First-principles data

Q: What does r2SCAN + spin-orbit coupling give for BaAgBiSe3 (P2_1/m, monoclinic) (remark: The undoped crystal's own electrons and holes change the coefficient by 10 μV/K or more up to 10¹⁸ per cm³ at 600 K and up to 10¹⁹ at 900 K, and the second set's often at heavier doping and lower temperature too. Those values, of which some even have their sign reversed, hang on the gap, and on giving electrons and holes the same relaxation time. r2SCAN usually makes a gap too narrow. HSE06 gives these bands a gap of 1.00 eV)?
A: The intrinsic carrier density at 300 K is 1.9e+14 per cm³.

Task: estimate the r2SCAN + spin-orbit coupling result for BaSrBi2O6 (P2_1, monoclinic) (remark: The undoped crystal's own electrons and holes change the coefficient by 10 μV/K or more up to 10¹⁸ per cm³ at 600 K and up to 10¹⁹ at 900 K, and the second set's often at heavier doping and lower temperature too. Those values, of which some even have their sign reversed, hang on the gap, and on giving electrons and holes the same relaxation time. r2SCAN usually makes a gap too narrow. HSE06 gives these bands a gap of 1.01 eV).
Answer: intrinsic carrier density at 300 K 3.7e+14 per cm³

Task: estimate the HSE06 + spin-orbit coupling result for Ba2MgAsP (Cmc21).
Answer: intrinsic carrier density at 600 K 7.3e+13 per cm³

Task: estimate the HSE06 + spin-orbit coupling result for orthorhombic CdP2.
Answer: intrinsic carrier density at 900 K 3.7e+14 per cm³

Q: What does r2SCAN + spin-orbit coupling give for HgTe (P3_221, trigonal) (remark: The undoped crystal's own electrons and holes change the coefficient by 10 μV/K or more up to 10¹⁸ per cm³ at 600 K and up to 10¹⁹ at 900 K, and the second set's often at heavier doping and lower temperature too. Those values, of which some even have their sign reversed, hang on the gap, and on giving electrons and holes the same relaxation time. r2SCAN usually makes a gap too narrow. HSE06 gives these bands a gap of 0.89 eV)?
A: The intrinsic carrier density at 300 K is 6.4e+13 per cm³.

Q: What does r2SCAN + spin-orbit coupling give for BiS2 (P2_1, monoclinic) (remark: The undoped crystal's own electrons and holes change the coefficient by 10 μV/K or more up to 10¹⁸ per cm³ at 600 K and up to 10¹⁹ at 900 K, and the second set's often at heavier doping and lower temperature too. Those values, of which some even have their sign reversed, hang on the gap, and on giving electrons and holes the same relaxation time. r2SCAN usually makes a gap too narrow. HSE06 gives these bands a gap of 0.96 eV)?
A: The intrinsic carrier density at 300 K is 3.3e+13 per cm³.

Q: What does DFT-HSE06 give for antiperovskite Sm3AlC?
A: The intrinsic carrier density at 300 K is 1.2e+20 per cm³, the intrinsic carrier density at 600 K is 2.4e+20 per cm³ and the intrinsic carrier density at 900 K is 4.1e+20 per cm³.

Task: estimate the HSE06 + spin-orbit coupling result for herzenbergite (SnS).
Answer: intrinsic carrier density at 300 K 1.8e+13 per cm³

Task: estimate the r2SCAN + spin-orbit coupling result for Cs3Bi2Br9 (P-3m1, trigonal).
Answer: intrinsic carrier density at 900 K 1.1e+15 per cm³

Task: estimate the HSE06 + spin-orbit coupling result for tetragonal BiOI.
Answer: intrinsic carrier density at 900 K 1.7e+15 per cm³

Q: What does r2SCAN + spin-orbit coupling give for Ca2MgSb2 (Cmc2_1, orthorhombic) (remark: The undoped crystal's own electrons and holes change the coefficient by 10 μV/K or more up to 10¹⁸ per cm³ at 900 K, and the second set's often at heavier doping and lower temperature too. Those values hang on the gap, and on giving electrons and holes the same relaxation time. r2SCAN usually makes a gap too narrow. HSE06 gives these bands a gap of 0.85 eV)?
A: The intrinsic carrier density at 300 K is 1e+13 per cm³.

Task: estimate the r2SCAN + spin-orbit coupling result for CaRh2O4 (Pnma) (remark: The undoped crystal's own electrons and holes change the coefficient by 10 μV/K or more up to 10¹⁹ per cm³ at 900 K, and the second set's often at heavier doping and lower temperature too. Those values, of which some even have their sign reversed, hang on the gap, and on giving electrons and holes the same relaxation time. r2SCAN usually makes a gap too narrow. HSE06 gives these bands a gap of 2.76 eV; The holes are so heavy that they may hop rather than move in bands, which the calculation assumes).
Answer: intrinsic carrier density at 600 K 3.9e+15 per cm³

Q: What does HSE06 + spin-orbit coupling give for CdBeTe2 (Pmn2_1, orthorhombic)?
A: The intrinsic carrier density at 900 K is 8.2e+13 per cm³.

Task: estimate the r2SCAN + spin-orbit coupling result for Li3P7 (P2_12_12_1, orthorhombic).
Answer: intrinsic carrier density at 900 K 9.2e+14 per cm³

Task: estimate the HSE06 + spin-orbit coupling result for LaTeF (P63/mmc).
Answer: intrinsic carrier density at 600 K 3.7e+13 per cm³

Task: estimate the HSE06 + spin-orbit coupling result for Nb2S9 (P-1, triclinic).
Answer: intrinsic carrier density at 900 K 2.2e+15 per cm³

Q: What does HSE06 + spin-orbit coupling give for Pb2O3 (Cmcm, orthorhombic)?
A: The intrinsic carrier density at 900 K is 1.4e+15 per cm³.

Task: estimate the r2SCAN + spin-orbit coupling result for BaAgSF (P4/nmm, tetragonal).
Answer: intrinsic carrier density at 900 K 8.3e+14 per cm³

Task: estimate the HSE06 + spin-orbit coupling result for Rh2UO6 (P4_2/mnm, tetragonal) (remark: The electrons are so heavy that they may hop rather than move in bands, which the calculation assumes).
Answer: intrinsic carrier density at 900 K 1.1e+16 per cm³

Task: estimate the r2SCAN + spin-orbit coupling result for LaYCu2O2S2 (P4mm).
Answer: intrinsic carrier density at 900 K 8.8e+14 per cm³

Task: estimate the HSE06 + spin-orbit coupling result for Sr3Mo2N6 (Imm2, orthorhombic).
Answer: intrinsic carrier density at 900 K 1.1e+15 per cm³

Q: What does HSE06 + spin-orbit coupling give for CaAuP (P6_3/mmc, hexagonal)?
A: The intrinsic carrier density at 300 K is 9.4e+18 per cm³, the intrinsic carrier density at 600 K is 2.6e+19 per cm³ and the intrinsic carrier density at 900 K is 5.6e+19 per cm³.

Task: estimate the r2SCAN + spin-orbit coupling result for SnNb2O6 (C2/c, monoclinic).
Answer: intrinsic carrier density at 900 K 3.3e+15 per cm³

Task: estimate the r2SCAN + spin-orbit coupling result for BaLaCuS3 (Pnma, orthorhombic) (remark: The undoped crystal's own electrons and holes change the coefficient by 10 μV/K or more up to 10¹⁸ per cm³ at 900 K, and the second set's often at heavier doping and lower temperature too. Those values hang on the gap, and on giving electrons and holes the same relaxation time. r2SCAN usually makes a gap too narrow).
Answer: intrinsic carrier density at 600 K 7.1e+14 per cm³